Compound  Space group  Functional  Result
CaNiO3  P63mc  r2SCAN+U  average volume per atom 11.2 Å^3/atom
Lu(SH)S  Cmc21  r2SCAN + spin-orbit coupling  valence-band spin-splitting energy 0.00 meV; SOC-induced conduction-band spin splitting 6 meV